Calculated properties

- Ir(111)-(2×2) with 0.25 ML of O in fcc sites, O atom (in C3CoNO4; bonded to N) of reacted Co(CO)3(NO) (split into C2CoNO3 (on Ir) and CO (on Ir and O)), adsorbate coverage of 0.98 per nm²: r2SCAN ΔSCF on r2SCAN+rVV10 geometries (remark: not checked against measurements; other products may be lower) ΔBE(O 1s) vs. O bonded to N in Co(CO)₃(NO)(g) (adsorbate-free surface work function Φ added) -3.53 eV, O 1s BE shift, initial-state part (adsorbate-free surface WF added, reference: O bonded to N in gas-phase Co(CO)₃(NO)) -0.69 eV, electronic relaxation part of the work-function-corrected oxygen 1s XPS shift vs. O attached to N in Co(CO)₃(NO) vapour (Φ of the adsorbate-free surface added) -2.84 eV
- polar-face SiO₂/4H-SiC interface model 4, O atom (bonded to 2 Si at 1.64 to 1.66 Å with an angle of 129°; 4.9 Å from the defect's centre; 1.0 Å into the amorphous SiO2 from the interface at the Si face (0001) of 4H-SiC) at a regular C-C bond with added 2 H (charge 0; 0.6 Å into the 4H-SiC from the interface at the Si face (0001) of 4H-SiC) in a stack: PBEsol ΔSCF on HSE06 geometries (remark: atoms' shifts narrowly missed their lab check; one small model of the interface; the named bond stays whole, and another breaks) O 1s CLS vs. mean BE inside defect-free a-SiO₂ -0.78 eV, initial-state (IS) core-level shift ΔEIS of O 1s, with the mean binding energy inside the defect-free amorphous SiO₂ taken as zero -0.13 eV, total minus initial-state O 1s BE shift, both measured from the mean line inside the amorphous SiO₂ with the defect absent -0.65 eV